Calculated properties

Task: estimate the PET-OMat-S (machine-learned potential) result for ordered CuIn0.5Ga0.5O2 (P-3m1, trigonal) (+2.4% biaxial strain in the (10-10) plane) (remark: without LO-TO splitting).
Answer: top optical phonon 639 cm-1

Q: What does PBE give for ordered Hf0.25Zr0.25Ti0.5O2 (P2, monoclinic)?
A: The energy of formation is -3.25 eV/atom.

Q: What does PBE give for Ag2CuSn (Pmm2, orthorhombic) (+2% biaxial strain in the (001) plane)?
A: The longest distance from Cu to its first shell of neighbours is 3.086 Å and the strain normal to the (001) plane is -2.169 %.

Task: estimate the r2SCAN+rVV10 result for PbZnTe2 (P3m1).
Answer: energy of formation -0.34 eV/atom

Q: What does PBE+D3(BJ) give for Se (P3121, trigonal) (+1.5% biaxial strain in the (0001) plane)?
A: The strain normal to the (0001) plane is -0.784 %.

Task: estimate the PBE result for ordered SnS0.5Se0.5 (R-3m, rhombohedral).
Answer: density 5.481 g/cm³, mean distance to the nearest neighbour 2.958 Å, lattice constant a 4.213 Å, lattice constant c 20.60 Å and mean distance from the Sn site to its 6 nearest neighbours 2.978 Å

Task: estimate the rev-vdW-DF2 result for MnCl2 (C2/m) (+2% uniaxial strain along [100]).
Answer: lattice constant a 6.433 Å, lattice constant b 3.629 Å, lattice constant c 5.739 Å, density 3.119 g/cm³, mean distance to the nearest neighbour 2.518 Å and shortest distance from Cl to its first shell of neighbours 2.518 Å
Experimentally, unstrained MnCl2 (scacchite, R-3m) has a density of 2.9 g/cm³.

Q: What does PBE+D3(BJ) give for ordered MoS0.25Se0.75Te (P3m1, trigonal)?
A: The volume is 21.4 Å³/atom.

Q: What does MS2 give for ScTaSe2Te2 (P3m1, trigonal)?
A: The density of states within about 0.2 eV of the Fermi level is 0.638 states/eV per atom.

Task: estimate the PBEsol result for Ge2ZrSiO6 (Pmm2).
Answer: mean electron mass 0.38 m_e

Task: estimate the PBE0@PBE result for hexagonal La2O3 (P-3m1) (-3% biaxial strain in the (0001) plane, other dimensions held) (remark: doubtful: the step to a band edge, which was taken from another method's bands, may not hold here).
Answer: calculated band gap 6.40 eV
Measurements on unstrained La2O3 (P-3m1) find a band gap of 6.0 eV (indirect, approximate).

Q: What does PBE give for CsKHfF6 (P3m1, trigonal) (+2.4% biaxial strain in the (0001) plane, other dimensions held)?
A: The energy relative to the unstrained cell is 3.529 meV/atom and the mean in-plane stress, positive in tension is 1.151 GPa.

Task: estimate the MACE-MPA-0 (machine-learned potential) result for NbW3O8 (Cm, monoclinic).
Answer: bulk modulus 123 GPa

Task: estimate the PBE result for BaNi2Ge2 (I4/mmm, tetragonal) (remark: doubtful: it includes the strain energy of another functional's geometry).
Answer: energy of formation -0.44 eV/atom

Task: estimate the PBEsol result for W3ZrSe8 (Pmm2, orthorhombic) (-0.5% uniaxial strain along [001]).
Answer: density of states within about 0.4 eV of the Fermi level 0.327 states/eV per atom

Task: estimate the EAM (force field) result for NiMoAl10 (P312, trigonal) (-0.5% biaxial strain in the (0001) plane).
Answer: energy relative to the unstrained cell 0.378 meV/atom and mean in-plane stress, positive in tension -0.764 GPa

Task: estimate the SCAN result for ordered Hf0.5Zr0.5O2 (I41/a, tetragonal) (remark: doubtful: it includes the strain energy of another functional's geometry).
Answer: energy of formation -3.85 eV/atom

Q: What does PBEsol give for HfSn3Se8 (Pm-3m, cubic)?
A: The lattice constant a is 6.686 Å, the density is 6.480 g/cm³, the mean distance to the nearest neighbour is 2.797 Å, the shortest distance from Hf to its first shell of neighbours is 2.747 Å and the longest distance from Hf to its first shell of neighbours is 2.747 Å.

Task: estimate the revTPSS result for TiVSi4 (Amm2, orthorhombic).
Answer: density of states within about 0.2 eV of the Fermi level 0.480 states/eV per atom

Q: What does PBEsol0 give for ordered W0.5Mo0.5O3 (P4mm, tetragonal) (-1% biaxial strain in the (001) plane)?
A: The calculated band gap is 1.88 eV.

Task: estimate the SCAN result for TiSiC2 (P63mc, hexagonal).
Answer: calculated smallest direct gap 1.456 eV

Q: What does r2SCAN+D3(BJ) give for InBSb2 (R3m) (at 3 GPa)?
A: The density of states within about 0.2 eV of the Fermi level is 0.166 states/eV per atom and the mean Fermi velocity is 4.415 10⁵ m/s.

Q: What does LDA+SOC give for L10 TiRh?
A: The density of states within about 0.2 eV of the Fermi level is 1.268 states/eV per atom and the mean Fermi velocity is 3.479 10⁵ m/s.

Task: estimate the PBEsol result for Fe2Co6NiSi3 (I4/mmm, tetragonal) (-1% uniaxial strain along [100]).
Answer: net moment 1.00 μB/atom